First-principles data

Compound, Space group, Theory, "r2SCAN square-wire resistivity ρ (w = 8 nm, T = 300 K, any SOC correction included) [uOhm cm]", "Drude momentum relaxation time of electrons at 300 K in r2SCAN, with any spin-orbit coupling correction included [fs]", "ρ_ph(77 K) from Ziman's formula (r2SCAN, with any SOC correction) [uOhm cm]", "Plasma frequency ω_p (r²SCAN, with any spin-orbit correction) [eV]", r2SCAN phonon-limited temperature coefficient of resistivity α at 300 K with any correction for spin-orbit coupling [% per K], "Resistivity along the most resistive direction divided by that along the least resistive (r²SCAN, any spin-orbit correction included)"
Ti3GeO, No. 63, r2SCAN meta-GGA, 52.9, 12.1, 4.34, 2.92, 0.411, 2.28